Calculated properties

ωB97M-V//ωB97X-D3(BJ) predicts that I⁻ formation from gas-phase SnI by electron attachment with loss of atomic Sn (remark: not checked against measurements; an atom's spin-orbit lowering may be too small) has a thermochemical threshold energy at 0 K of -0.26 eV.
DFT-PBEsol gives tetragonal P42/nmc ZrO2 co-doped with Ta on 6.25% of cation sites and N on 3.12% of anion sites (no applied stress, one SQS realization with cell contents Zr30Ta2O62N2) (remark: the same calculation in r2SCAN+rVV10 missed its lab check) a mean static permittivity (at fixed strain) of 67.1, a lowest principal static permittivity (at fixed strain) of 20.9, a middle principal static permittivity (at fixed strain) of 66.6 and a highest principal static permittivity (at fixed strain) of 113.7.
scalar-relativistic ωB97M-V predicts that an isolated system of one neutral aluminum atom and one neutral hafnium atom (lowest electronic state found, classical scattering, repulsive part of the potential, vs. center-of-mass energy) (remark: not checked against measurements) has a momentum-transfer cross section (at 100 eV) of 3.93 Å², a momentum-transfer cross section (at 300 eV) of 2.33 Å², a momentum-transfer cross section (at 1000 eV) of 1.18 Å² and a momentum-transfer cross section (at 3000 eV) of 0.597 Å².
transition-state theory on r2SCAN+rVV10 gives MoF6 adsorbed on a full inhibitor layer of ethanol (bound by EtOH + OH* → C2H5O* + H2O; 3.4 per nm²), less one molecule per cell, on OH-terminated amorphous SiO2 (4.1 OH nm⁻²) (1.45 nm² surface unit cell, gas-phase pressure of 10 Pa) (remark: not checked against measurements; one patch of a glass that a learned potential made; the slab has a lower form; with estimated vibrations) a log10 of the equilibrium fractional coverage by the intact molecule, ignoring reactions (400 °C) of -9.6.
transition-state theory with Eckart tunneling on ωB97M-V//ωB97X-D3(BJ) gives the gas-phase protolysis Ru(CH3)Cp(CO)2 + HCl → RuCpCl(CO)2 + CH4 (remark: this method missed its lab check on rates; one step's saddle wasn't found in DFT) a log10 of the reaction probability per collision (100 °C, high-pressure limit) of -15.2, a log10 of the reaction probability per collision (200 °C, high-pressure limit) of -12.8, a log10 of the reaction probability per collision (300 °C, high-pressure limit) of -11.3 and a log10 of the reaction probability per collision (400 °C, high-pressure limit) of -10.1.
DD-r2SCAN gives a substitutional Pd impurity at the Al site (Pd_Al) in sapphire (aluminium oxide) (total magnetic moment 1 μB for q = -2 and 0 μB for q = -3) (remark: such values missed their lab check) an emission width at 0 K (hole capture at charge -3) of 0.57 eV.
hybrid DFT (HSE06) predicts that an O interstitial paired with an O interstitial (O_i–O_i) in ferroelectric orthorhombic hafnium dioxide (minimum-energy configuration at every charge state) (remark: not checked against measurements) has a lowest principal value of the elastic dipole (positive if it expands the crystal) (charge +2, Fermi level at the valence band top) of 13.7 eV, a middle principal value of the elastic dipole (positive if it expands the crystal) (charge +2, Fermi level at the valence band top) of 23.6 eV and a highest principal value of the elastic dipole (positive if it expands the crystal) (charge +2, Fermi level at the valence band top) of 36.1 eV.
BEEF-vdW on rescaled rev-vdW-DF2 geometries gives Pt substituting for one Al atom in the top layer of Al/Ru-terminated RuAl(110) (remark: the same calculation in rev-vdW-DF2 missed its lab check on pure metals) a substitution energy (Pt taken from solid Pt, Al returned to solid Al) of 1.38 eV and a segregation energy (from the like site 4.2 Å deep, negative if this site is favored) of -0.43 eV.
r2SCAN-D4/SMD//B3LYP-D4 with 12 explicit outer waters gives the reaction [WO2(OH)2(H2O)2] + C6H6O2 ⇌ [WO(C6H4O2)(OH)2(H2O)] + 2 H2O in aqueous solution (ligand, in any protonation state: catecholate) (remark: not checked against measurements, and ωB97M-V/SMD's mean absolute error on binding constants is 1.8 log units) a log10 of the equilibrium constant at 25 °C of 4.9.
RPBE//rev-vdW-DF2 predicts that the reaction CH3* → CH2* + H* on Al-terminated Al3Ti(110) has an activation barrier from the adsorbed reactant of 1.29 eV.
r2SCAN+rVV10 predicts that the reaction Si-O + H2O → Si-OH + H-O of one molecule with one Si-O bond in amorphous Al2SiO5 (at one 1.57 Å bond picked for a low transition state, with the attacked Si bonded to 4 O, and the leaving O to 1 Si and 1 Al at an angle of 147° to the bond, with the molecule beside it, before it reacts) (remark: a learned potential made the glass; other bonds change too) has a Bader charge of the attacked Si of 3.24 e, a Bader charge of the leaving O of -1.61 e, a Bader charge of the molecule's O of -1.39 e and a Bader charge of the transferred H of 0.68 e.
B3LYP-D4/C-PCM with no outer waters predicts that aqueous [PO2(OH)2]⁻ (tetrahedral, singlet) has a highest harmonic wavenumber of 3764 cm-1.
r2SCAN+rVV10 predicts that zinc blende Al0.75Sc0.25N with Mg on 6.25% of the cation sites and compensating vacancies on 2.08% of the N sites (stress-free, one quasi-random Al33Sc12Mg3N47 cell) (remark: not checked against measurements) has an energy relative to the wurtzite phase of 122.9 meV per formula unit.
scalar-relativistic LDA predicts that an isolated pair of neutral F and Cd atoms (lowest electronic state found, relative to the separate atoms) (remark: not checked against measurements) has an interaction energy (1.1 Å apart) of 38.93 eV, an interaction energy (1.2 Å apart) of 22.38 eV, an interaction energy (1.3 Å apart) of 11.85 eV, an interaction energy (1.4 Å apart) of 5.286 eV, an interaction energy (1.5 Å apart) of 1.292 eV and an interaction energy (1.6 Å apart) of -1.064 eV.
PBEsol ΔSCF on r2SCAN+rVV10 geometries gives a surface N atom (bonded to 2 H and Si, and to Si of the adsorbate; donating an H bond to N; level with the adsorbate-free surface's top heavy atom) beside intact adsorbed SiH2Cl2 on (NH2 + H)/Si(100)-(2×1) (one pair per dimer, all NH2 on one side of the row) (adsorption density 0.85 nm⁻²) (remark: its lab check passed, but had no case like this; at best metastable, as a reacted form is lower) a core-level N 1s binding energy (from the vacuum level of the adsorbate-free surface, calibrated to one measured line) of 403.14 eV.
ωB97X-D3(BJ) gives gaseous Ir(acac)(chd)⁺ (doublet, cation of: (acetylacetonato)(1,3-cyclohexadiene)iridium) a zero-point energy of 6.563 eV.
r2SCAN + Landauer transport predicts that Ti solute at the bcc Mo Σ13 (431)[-111] STGB (substitutional at Mo site, 3.95 solute atoms/nm²) (remark: this method missed its lab check on pure metals' clean boundaries; the solute hardly binds there; the solute's site lies off the boundary plane; may not be converged) has a specific resistance added to the clean boundary's of 0.034 fΩ m², a specific resistance of 0.844 fΩ m², a mean electron reflection probability of 50.0 % and a Landauer conductance per area of 0.5917 ×10¹⁵ S/m².
DFT (LDA) predicts that perovskite SrTiO3:Zr (1 Zr_Ti per 4 f.u.) (film orientation: (001), biaxial strain: -1%, space group: P1, axes: pseudocubic with a ≤ b, single domain, temperature: 0 K, fixed strain) (remark: the same calculation in r2SCAN+rVV10 missed its lab check; for one orientation of the dopants; the cell is polar, so this may be a frozen ferroelectric's response; r2SCAN+rVV10 missed a lab check of how strain shifts anatase's soft mode; omits the quantum motion that keeps real SrTiO3 non-polar) has a polarization induced by 1 MV/cm (normal to the film, in the softer sense) of 4.61 μC/cm² and an energy density stored at 1 MV/cm (normal to the film, in the softer sense) of 2.44 J/cm³.
RPBE predicts that self-diffusion along the symmetrical Σ9 (221)[1-10] tilt boundary in face-centered cubic gold (remark: the same calculation in r2SCAN missed its lab check) has a migration barrier of the Au vacancy (along [1-10]) of 0.28 eV, a migration barrier of the Au vacancy (along [11-4]) of 0.43 eV, a migration barrier of the Au self-interstitial (along [1-10]) of 0.31 eV and a migration barrier of the Au self-interstitial (along [11-4]) of 0.34 eV.
DFT (r2SCAN) predicts that an O atom (bonded to 4 In; 3.79 Å from the defect) at an O vacancy holding one H (charge +1; as H on metal; the missing O was bonded to 4 In; nearest metals In at 2.0 Å, In at 2.4 Å, In at 2.5 Å, In at 2.6 Å and In at 3.2 Å) in amorphous InGaO_x (In/Ga = 3/1) (remark: such values missed their lab check; a learned potential made the glass) has a quadrupole coupling C_Q of ¹⁷O of -1.97 MHz and a field-gradient asymmetry η of 0.85.
ωB97X-D3(BJ) predicts that the TS of the addition reaction OsO4(g) + SiH4(g) → OsO2(SiH3O)(OH)(g) (via the spin-singlet route) has a H-Si distance (breaking bond) of 1.63 Å, a H-Si Mayer bond order (breaking bond) of 0.62, a H-O distance (forming bond) of 1.44 Å, a H-O Mayer bond order (forming bond) of 0.26, a Si-O distance (forming bond) of 2.27 Å and a Si-O Mayer bond order (forming bond) of 0.33.
DFT (r2SCAN) predicts that a Zr interstitial (Zr_i) in monoclinic zirconium oxide [P21/c] (minimum-energy configuration at every charge state) (remark: not checked against measurements) has a relaxation volume (charge +2, Fermi level at the valence band top) of 16.1 Å³, a relaxation volume (charge +2, Fermi level at the conduction band bottom) of 16.4 Å³, a slope of the formation energy with tensile biaxial strain in the (001) plane (charge +2, Fermi level at the valence band top) of -151 meV/% and a slope of the formation energy with tensile strain under uniaxial stress along [100] (charge +2, Fermi level at the valence band top) of -10 meV/%.
DFT (r2SCAN) predicts that an O atom (bonded to 3 Ga; 1.55 Å from the defect) at an O vacancy (charge 0; the missing O was bonded to 1 In and 2 Ga; nearest metals Ga at 1.6 Å, Ga at 1.8 Å, In at 2.2 Å, Ga at 3.2 Å and Ga at 3.5 Å) in amorphous InGaO_x (In/Ga = 1/2) (remark: such values missed their lab check; a learned potential made the glass) has a quadrupole coupling C_Q of ¹⁷O of 3.67 MHz and a field-gradient asymmetry η of 0.73.
RPBE predicts that a substitutional Mo impurity at the Al site (Mo_Al) in L12 scandium trialuminide [Pm-3m] (remark: not checked against measurements) has a relaxation volume of 2.4 Å³, a slope of the formation energy with tensile biaxial strain in the (001) plane (minimum over orientations) of -39 meV/%, a slope of the formation energy with tensile biaxial strain in the (001) plane (maximum over orientations) of 18 meV/%, a slope of the formation energy with tensile strain under uniaxial stress along [100] (minimum over orientations) of -40 meV/% and a slope of the formation energy with tensile strain under uniaxial stress along [100] (maximum over orientations) of 8 meV/%.